SOGGA11 gives substitutional As on the In site (AsIn) in Cu3Au-type InPt$_3$ (1 in 8) an electronic DOS in a window of about ±0.4 eV centered on the Fermi energy of 0.640 states/eV per atom.

HSE06 gives strontium zinc niobate (P-3m1) a ΔE$_f$ of -2.87 eV atom⁻¹.

GGA-PBEsol gives SSbSc$_2$ (R3m) a mean atomic volume of 20.3 Å³ per atom.

MS0 gives C$_2$GeN$_4$ (Pn-3m) a ΔE$_f$ of 0.31 eV atom⁻¹.

r²SCAN gives Cd substituting for Sn in PtPd9Sn2 (P4/mmm) (1 in 4) a substitution energy E$_{sub}$ of 0.62 eV.

M05 gives substitutional P on the Te site (PTe) (site 2 of 2) in Cd$_5$S$_4$Te$_2$Zn (P3m1) (1 in 8) a theoretical energy separation between the highest filled and lowest empty states of 0.000 eV.

GGA-PBEsol gives La$_8$S$_3$Sb$_5$ (R-3m) an incompressibility of 66 GPa.

r²SCAN predicts that a (001) slab of sodium indium iodide NaIn$_2$I$_3$ (Immm) (21.5 Å film) has an ionization potential of 5.03 eV.

r²SCAN gives a (110) slab of yttrium neptunium antimonide YNpSb$_2$ (P4/mmm) (6.1 Å film) a magnetic moment of 0.99 μB per atom.

EAM (force field) predicts that a (110)-oriented intermetallic Zr$_3$Co$_2$Cu surface (P4/mmm) (6.7 Å film) has an E$_{surf}$ of 2.01 J/m^2.

r²SCAN gives the barium magnesium lead germanide Ba$_2$Mg$_2$PbGe (Imma) an incompressibility of 32 GPa.

r²SCAN gives substitutional B on the N site (BN) (site 4 of 4) in tantalum niobium nitride Ta$_7$NbN$_4$ (P3m1) (1 in 16) a substitution energy E$_{sub}$ of 0.57 eV.

r²SCAN predicts that the tungsten arsenide WAs (Pnma) has a mean atomic volume of 16.4 Å³ per atom.

r²SCAN gives As substituting for Te (site 1 of 2) in Ag2Ga2STe3 (C2) (1 in 12) a total magnetic moment per cell of 1 μ_B and a maximum local spin moment of 0.271 μ_B.

GGA-PBEsol gives a slab cut parallel to the (010) plane of intermetallic CoPt$_3$Ni$_3$ (about 7 Å thick (on the ordered crystal's own axes), with Pd for the outermost Pt) a magnetic moment of 0.72 μB per atom.

GAM gives Cu$_2$O$_3$Si (Cmc2$_1$) a ⟨ε$_∞$⟩ of 3.839 and a direction-averaged n(0) of 1.959.

GGA-PBEsol gives Mg substituting for Co in CoNiSi (Pnma) (1 in 8) a substitution energy E$_{sub}$ of 0.74 eV.

TM predicts that BiGeY (Cmcm) (remark: doubtful) has an electronic DOS in a window of about ±0.4 eV centered on the Fermi energy of 0.365 states/eV per atom.

MACE-MPA-0 (machine-learned potential) gives CoRh7Al8 (Fd-3m) (far pair) a pair interaction energy E$_{int}$ (negative values indicate attraction) of -0.022 eV.

HSE06 gives the iron zirconium fluoride FeZrF$_6$ (Fm-3m) a maximum local spin moment of 3.759 μ_B.

GGA-PBEsol predicts that substitutional Zr on the Nb site (ZrNb) in intermetallic TaNbW$_2$ (F-43m) (1 in 8) has a substitution energy E$_{sub}$ of 0.64 eV.

HSE06 gives a (10-10)-oriented intermetallic CuPd$_6$AuSn$_4$ surface (P-3m1) (11.7 Å film) an electronic DOS in a window of about ±0.2 eV centered on the Fermi energy of 0.318 states/eV per atom.

r²SCAN gives a neutral H interstitial defect (H$_{\mathrm{i}}$) in CGe$_9$ (Cm) (30-atom cell) an electronic DOS in a window of about ±0.4 eV centered on the Fermi energy of 0.110 states/eV per atom.

GGA-PBEsol predicts that a (10-10) slab of manganese germanide Mn$_2$Ge (P-62m) (22.3 Å film) has a work function φ of 4.32 eV.